compound & symmetry & case & method & remark & result \\
\hline
amorphous Al2O3 on an amorphous SiO2 substrate & - & Si atom (bonded to 4 O at 1.59 to 1.65 Å; 3.5 Å from the defect's centre; 2.2 Å into the amorphous SiO2 from the interface) at an O vacancy (charge 0; 1.2 Å into the amorphous Al2O3 from the interface) in a stack & r²SCAN ΔSCF on HSE06 geometries & atoms' shifts narrowly missed their lab check; one small model of the interface; the frozen core made Si's shifts 12% too large in test molecules & Si 2p chemical shift relative to the same atom in the absence of the defect -0.19 eV \\
clean Ru(0001) & - & reaction RuCpEt(CO)2 → Ru(C5H5)Et(CO)* + CO* (RuCpEt(CO)2 = dicarbonyl(cyclopentadienyl)(ethyl)ruthenium) at a full inhibitor layer of acetylacetone (enol) (bound by Hacac → C5H7O2* + ½ H2; 2.5 per nm²), 1.57 nm² cell & rev-vdW-DF2//r²SCAN+rVV10 & not checked against measurements; from a constrained structure, not a true saddle; the inhibitors move aside, over an unknown barrier & E_TS − E(separated reactants) 1.00 eV; activation energy from the adsorbed state 1.69 eV; change in transition-state energy on inhibition, inhibited minus uninhibited, most favourable site on each surface 3.65 eV \\
a-Al2O3 with a surface OH coverage of 7.2 per nm² & - & reaction [C4H9O3P]H* + HfCl4 → [C4H9O3P]HfCl3* + HCl at a full inhibitor layer of butylphosphonic acid (bound by BuPO3H2 + OH* → PC4H10O3* + H2O; 5.4 per nm²), 1.11 nm² cell, gas at 10 Pa & transition-state theory on r²SCAN+rVV10 & not checked against measurements; a product has no bond to the surface, and might desorb; from a constrained structure, not a true saddle; one patch of a glass that a learned potential made; other bonds change too; the reference layer relaxed to a lower form; the slab has a lower form; the top may be a constrained point on the way into the layer; with estimated vibrations & log10 of net reaction events per site per second at 150 °C, disregarding competing reactions -5.9; log10 of net reaction events per site per second at 250 °C, disregarding competing reactions -4.8; log10 of net reaction events per site per second at 350 °C, disregarding competing reactions -4.0 \\
amorphous In-Ga-Zn oxide (In:Ga:Zn = 5:1:3) & - & In atom (neighbours O at 2.12, 2.13, 2.16, 2.18, 2.23 and 2.39 Å; nearest metal In at 3.08 Å; 4.46 Å from the defect) at an O vacancy (charge +1; the missing O was bonded to 3 In and 1 Zn; nearest metals In at 1.9 Å, In at 2.1 Å, In at 2.7 Å, Zn at 2.7 Å and In at 3.6 Å) & LAK on r²SCAN geometries & a learned potential made the glass; it may ionize in a larger cell; this form is never the stable one in HSE06 & s-orbital spin population in the atom's PAW sphere 0.001 electrons; n_p↑ − n_p↓ within the atomic PAW sphere 0.001 electrons; local d spin magnetization in the PAW sphere 0.001 electrons \\
vapor-phase conversion of WOCl4 and Al(C2H5)3 into WO(C2H5)Cl3 and Al(C2H5)2Cl by exchange of ligands & - & - & transition-state theory with Eckart tunneling on r²SCAN-D4//ωB97X-D3(BJ) & not checked against measurements; overstated, as the saddle lies below the reactants & log10 k_HPL at 100 °C (k in cm³/molecule/s) -14.6; log10 k_HPL at 200 °C (k in cm³/molecule/s) -14.9; log10 k_HPL at 300 °C (k in cm³/molecule/s) -15.1; log10 k_HPL at 400 °C (k in cm³/molecule/s) -15.1 \\
pyridine adsorbed on α-cristobalite SiO2(101) with 4.9 single silanols per nm² & - & coverage 0.61 per nm², intact & RPBE-D3//r²SCAN+rVV10 & the same calculation in r2SCAN+rVV10 missed its lab check & binding energy to the surface (negative if bound) -0.84 eV \\
Si3N4 (amorphous, surface F: 4.3 nm⁻², surface NH: 4.3 nm⁻²) & - & etch step (*N)2SiF2 + CHF3(g) → (*N)SiF3 + *N(CHF2) (CHF3 breaking the Si-N back bond; once the site has reacted with 1 HF), at the Si that starts bonded to F at 1.58, F at 1.58, N at 1.72 and N at 1.74 Å, whose 1.72 Å bond breaks, 1.16 nm² cell & r²SCAN+rVV10 & one patch of a glass that a learned potential made; one site of one small amorphous model; the surface is metastable, as it has a lower form & pre-reaction highest occupied energy level of the slab with respect to vacuum -6.28 eV; E_LUMO − E_vac of the slab before reaction -2.10 eV; change in surface-normal dipole per cell at the TS vs. the pre-reaction surface (outward positive) 0.21 e Å; q_Hirshfeld(reacting N, TS) -0.33 e \\
amorphous oxide of In and Ga in the atomic ratio 1:2 & - & O atom (bonded to 1 In and 2 Ga; 3.94 Å from the defect) at an O vacancy holding one H (charge -1; as H on metal; the missing O was bonded to 1 In and 3 Ga; nearest metals In at 2.0 Å, Ga at 2.1 Å, Ga at 2.2 Å, Ga at 2.4 Å and Ga at 3.2 Å) & DFT (r2SCAN) & not checked against measurements; a learned potential made the glass; metals trap two of the electrons, and in HSE06 such forms are almost never as stable as charge +1; without the cell's charged background, about 0.2 eV higher per unit of positive charge; with the core hole its sign may differ & initial-state chemical shift of the O 1s binding energy from its mean in the defect-free film -0.12 eV; O 1s binding energy shift without final-state effects, relative to the same atom in the absence of the defect -0.03 eV \\
HfO2/SiO2 on Si(001) (model 2) & - & O atom (bonded to 1 Si at 1.60 Å and 1 Hf at 1.97 Å with an angle of 146°; 0.8 Å into the amorphous SiO2 from the SiO2/HfO2 interface nearest the channel's lower face) in a stack & hybrid DFT (HSE06) & one small model of the interface & ground-state intrinsic atomic orbital charge q_IAO of O -0.87 e \\
dissociation of gaseous AuF into Au and F atoms & - & - & ωB97M-V//ωB97X-D3(BJ) & not checked against measurements & BDE(0 K) 3.07 eV \\
bare monoclinic WO3(001) & - & ordered monolayer of the phosphonic acid C2H7O3P (R-PO(OH)2 → RPO3H* + H*, R = ethyl, H* on a surface anion) & BEEF-vdW on rev-vdW-DF2 geometries & this kind of calculation missed its lab check; at one density or more, protons moved, so the layer isn't quite the equation's product & packing density with the lower energy per molecule (1.84 vs. 3.69) 1.84 molecules/nm² \\
the aqueous reaction H3PO4 + Si(OH)2(CH2Cl)(OSiH3) → Si(OH)2(CH2Cl)(OP(O)(OH)2) + SiH3(OH) & - & undissociated molecules at 1 mol/L in pure water, no explicit solvent & ωB97M-V/C-PCM//B3LYP-D4 & checked against only a few measurements & ΔG_rxn at 25 °C 10.1 kJ/mol \\
otherwise H-passivated Si(001)-2×1 surface with rebonded SB steps & - & reaction Ge2H6(g) → GeH3* + GeH3* (dissociative adsorption) at two neighbouring rebonded atoms at a step's foot (bare Si and bare Si), 4.73 nm² cell & transition-state theory on rev-vdW-DF2//r²SCAN+rVV10 & r2SCAN+rVV10 missed its lab check on barriers & lg(r/s⁻¹) per free surface site, gas → TS, 1 Torr, 400 °C 3.1; lg(r/s⁻¹) per free surface site, gas → TS, 1 Torr, 600 °C 2.8; lg(r/s⁻¹) per free surface site, gas → TS, 1 Torr, 800 °C 2.6; lg(r/s⁻¹) per free surface site, gas → TS, 1 Torr, 1000 °C 2.6; log10 of the surface reaction rate constant in s⁻¹, starting from the adsorbed state, at 400 °C 9.5; log10 of the surface reaction rate constant in s⁻¹, starting from the adsorbed state, at 600 °C 10.2 \\
gas-phase dissociation SbCl2(OMe)⁺ → SbCl(OMe)⁺ + Cl & - & - & ωB97M-V//ωB97X-D3(BJ) & not checked against measurements & D(0 K) 1.35 eV \\
GaN (wurtzite), Y content 4.17% of cation sites & - & stress-free, one quasi-random Ga46Y2N48 cell, uniform polarization reversal through the layered hexagonal structure & DFT-LDA & - & switched charge density along c divided by two (P_s) 133.6 μC/cm² \\
a-SiCN:H with 39 at.% H (modeled as Si36N22C28H54) & - & reaction Si-C + HBr → Si-Br + H-C of one molecule with one Si-C bond, mean over 3 typical bonds & PBE0-D3(BJ) on r²SCAN+rVV10 geometries & the same calculation in r2SCAN+rVV10 missed its lab check on reaction energies; the glass is a bond-switching model; many such bonds gave no path & energy of reaction from the separated gas molecule and glass, negative when energetically favored 0.33 eV \\
the gas-phase reaction Nb(SiH3)Cl4 → NbCl4 + SiH3 & - & - & r²SCAN-D4//PBE0-D3(BJ) & not checked against measurements & enthalpy of bond dissociation at 298 K 136.1 kJ/mol \\
adsorbed SnCl4 on the clean (001) surface of C54-TiSi2 & - & coverage 0.64 per nm², intact & r²SCAN+rVV10 & partly dissociated, with a bond stretched by over 18%; the thin slab distorts; the surface is metastable, as it has a lower form; at best metastable, as a reacted form is lower in r2SCAN+rVV10 & surface deformation energy 0.43 eV; ΔE_def of the adsorbate 3.58 eV; interaction energy between the deformed adsorbate and the deformed surface -8.85 eV; nonlocal correlation contribution to the adsorption energy (dispersion) -0.49 eV; ΔZPE of adsorption -0.01 eV; highest adsorbate harmonic frequency 328 cm-1 \\
CH2CHCH2* -> CH2CHCH* + H* on PtSi(011) with Si termination, in the b < a < c setting & - & - & harmonic transition-state theory on optB88-vdW//rev-vdW-DF2 & the same calculation in rev-vdW-DF2 missed its lab check on barriers & log₁₀ of the forward rate constant k_f (s⁻¹) at 200 °C 3.1; log₁₀ of the forward rate constant k_f (s⁻¹) at 300 °C 4.9; log₁₀ of the forward rate constant k_f (s⁻¹) at 400 °C 6.1; log10 k_b (s⁻¹ per site, unit coverages) at 300 °C -0.3 \\
one Cl atom on free-standing monolayer h-BN with a divacancy & - & at the transition state for passing through & RPBE-D3(0) on r²SCAN+rVV10 geometries & bonds of the sheet break open & total spin moment M_s 1 μ_B \\
clean W(110) & - & reaction Hf(MeCp)2Me(OMe) → C14H19HfO* + H* (by C-H scission; Hf(MeCp)2Me(OMe) = methoxo(methyl)bis(methylcyclopentadienyl)hafnium), 1.13 nm² cell, gas at 10 Pa & transition-state theory on rev-vdW-DF2//r²SCAN+rVV10 & this method missed its lab check on sticking probabilities; crowded by its periodic images; the adsorbed molecule has a nearly broken bond; with estimated vibrations & log10 of net reaction events per site per second at 150 °C, disregarding competing reactions 4.1; log10 of net reaction events per site per second at 250 °C, disregarding competing reactions 4.1; log10 of net reaction events per site per second at 350 °C, disregarding competing reactions 4.0; log10 of net reaction events per site per second at 450 °C, disregarding competing reactions 4.0 \\
diamond-cubic Ge & Fd-3m & interstitial He, in the lowest form on its migration path & DFT (r2SCAN) & this method missed its lab check & one third of the trace of the isotropic elastic dipole tensor, Tr(P)/3, in the 0 charge state (positive if the defect expands the lattice) 2.1 eV \\
cuprite cuprous oxide & - & copper-site molybdenum, with the pure elements as reservoirs & hybrid DFT (HSE06) & a hybrid suits this metal reservoir poorly; not checked against measurements & defect formation energy at mid-gap 2.61 eV; lowest-formation-energy charge state at midgap 0.00 e; E_f(q = +2, E_F = E_VBM) 1.17 eV; E_f(q = +1, E_F = E_VBM) 1.72 eV; E_f(q = 0, E_F = E_VBM) 2.61 eV; E_f(q = -1, E_F = E_VBM) 4.29 eV \\
amorphous InGaZnO4 (a-InGaZnO4) & - & Ga atom (bonded to 4 O; 2.42 Å from the defect) at interstitial H (charge -1; as a hydroxyl; nearest metals Ga at 2.4 Å, In at 2.6 Å, Ga at 2.7 Å, Zn at 2.8 Å and In at 3.3 Å) & DFT (r2SCAN) & not checked against measurements; a learned potential made the glass; it may ionize in a larger cell; metals trap two of the electrons, and in HSE06 such forms are almost never as stable as charge +1; without the cell's charged background, about 0.2 eV higher per unit of positive charge; with the core hole its sign may differ & initial-state chemical shift of the Ga 1s binding energy from its mean in the defect-free film 0.37 eV; Ga 1s binding energy shift without final-state effects, relative to the same atom in the absence of the defect 0.40 eV \\